[r2SCAN] single F-for-O substitution in a low-density model of amorphous InGaZnO4 at 5.53 g/cm³, O site, original bond lengths Ga–O 1.86 Å, Zn–O 1.94 Å, In–O 2.32 and 2.40 Å (remark: a learned potential made the glass; not checked against measurements; one site in one model): Fermi level, counted upwards from the conduction band minimum, at which the ion takes two electrons and parts into a neutral O vacancy and a distant ion (charge +1) = 0.58 eV